{"compound": "baddeleyite-type hafnium dioxide", "system": "substitutional Rh impurity at the Hf site (Rh(Hf)), net spin moment: 1 μB for charge 0, 0 μB for charge -1", "method": "DD-r²SCAN", "remark": "the host also self-traps holes; from an extrapolated curve; such barriers missed their lab check, and real ones can be far lower", "classical thermal barrier for hole capture from the 1D configuration-coordinate model, starting charge state -1 [eV]": 0.66}
{"compound": "β-Si3N4", "space_group": "P63/m", "system": "interstitial H, net spin 1 μB at charge 0 and 0 μB at charge -1, in a metastable form at charge 0", "method": "HISS", "remark": "one charge is never the lowest (negative U); from an extrapolated curve; such barriers missed their lab check, and real ones can be far lower", "classical thermal barrier for hole capture from the 1D configuration-coordinate model, starting charge state -1 [eV]": 0.12}